DFT results

PET-OMat-S (machine-learned potential) run on CdPb2SeTe2 (P-3m1) finished: elastic stiffness coefficient c44 = 15.34 GPa, ν_VRH = 0.357, polycrystalline longitudinal sound velocity = 2.849 km/s, speed of sound (shear waves, polycrystal) = 1.345 km/s, Debye temperature from elastic constants = 142.9 K
DFT (PBE) run on MnCdCu4Si2Se8 (Pm) finished: magnetic moment per atom = 0.3 μB per atom
SevenNet-l3i5 (machine-learned potential) run on PbTaSe2 (P-6m2), ε = -3% along [11-20], all other strain components zero (remark: without LO-TO splitting) finished: maximum zone-center phonon frequency (no LO-TO splitting) = 261 cm⁻¹
PBE+D3(BJ) run on LuAuCl4 (C2/m) finished: atomic volume = 27 Å3/atom
DFT (PBEsol) run on scandium orthoaluminate (C2/m), ε_biax = -0.75% in the (001) plane finished: calculated electronic band gap = 3.9 eV
B3LYP run on AlGaSc2S6 (R3) finished: calculated electronic band gap = 2.9 eV
DFT-LDA run on Ni3PtSi4 (Pm), shear strain of +3.38% between the [100] and [010] directions finished: density of states N(E) averaged over approximately E_F ± 0.2 eV = 0.273 states/eV per atom, strain energy per atom = 5.620 meV per atom, shear component of the stress tensor = 4.301 GPa
DFT (PBE) run on alpha-MgH2 (P42/mnm), at 16 GPa finished: calculated direct band gap = 4.901 eV
DFT-LDA run on SnBi2PbO6 (R3) finished: unit-cell edge length a = 5.969 angstrom, lattice parameter c = 14.67 angstrom, mass density = 9.246 g/cm^3, mean nearest-neighbour (NN) spacing = 2.167 angstrom
r2SCAN meta-GGA run on Ag3W4 (Fmm2), uniaxially strained by -3% along [001] finished: longest Ag–neighbour distance in the first coordination sphere = 3.210 angstrom, mean ε_trans = 0.749 %
r2SCAN meta-GGA run on BC8 elemental silicon, ε_biax = +3% in the (001) plane finished: strain energy per atom = 21.69 meV per atom, mean in-plane stress σ_∥ (positive = tensile) = 6.016 GPa
DFT (PBE) run on ordered Cd0.4Zn0.6O (R3m), lattice fixed to that of Mg2Zn3O5 finished: mean nearest-neighbour (NN) spacing = 1.951 angstrom, average distance from the Cd site to its 4 nearest neighbors = 2.109 angstrom